HSE06 predicts that the silicon-titanium pair (SiAl–TiAl) in wurtzite AlN (charge 0, spin 1, about C1 symmetry, nucleus: Al with 4 N at 1.83 to 1.97 Å, 3.14 Å from the atom with the most spin) (remark: the isotropic part lacks core polarization) has a smallest-magnitude principal component of A(²⁷Al) of 6.59 MHz, a principal ²⁷Al hyperfine coupling of second-largest magnitude of 6.94 MHz and an aluminum-27 A-tensor principal value with the largest magnitude of 8.74 MHz.

HSE06 predicts that ruthenium in an interstitial position (Ru(i)) in α-Al2O3 (charge -1, spin 1/2, about C1 symmetry, nucleus: Al with 6 O at 1.80 to 1.99 Å, 4.55 Å from the atom with the most spin) (remark: this charge is never the stable one; the isotropic part lacks core polarization) has a smallest-magnitude principal component of A(²⁷Al) of 31.2 MHz, a principal ²⁷Al hyperfine coupling of second-largest magnitude of 31.2 MHz and an aluminum-27 A-tensor principal value with the largest magnitude of 36.5 MHz.